Computed values

Calculations on a layer of C adatoms on ScSi(010) with Sc/Si termination (c < a < b setting) (cell cross-section 1.16 nm^2) with optB88-vdW//rev-vdW-DF2 (remark: not checked against measurements; the surface itself rearranges) yield an E$_{f}$ per adsorbate at 12.0 nm⁻² (average, referenced to CH$_{4}$(g) and H$_{2}$(g)) of 1.98 eV.
With RPBE//rev-vdW-DF2, we obtain for the CHC adlayer on the Si-terminated C49-TiSi$_{2}$(021) surface (a < c < b) (cell cross-section 1.36 nm^2) (remark: not checked against measurements; the surface itself rearranges) an E$_{f}$ per adsorbate at 15.5 nm⁻² (average, referenced to CH$_{4}$(g) and H$_{2}$(g)) of 4.39 eV.